DFT results

We ran DFT (PBEsol) on V substituting for Ti in Rb2Cu2TiS4 (P42/mcm) (1 in 4) and found that its total spin magnetic moment of the cell is 1 Bohr magnetons and its highest spin magnetic moment among all atomic sites is 0.817 Bohr magnetons.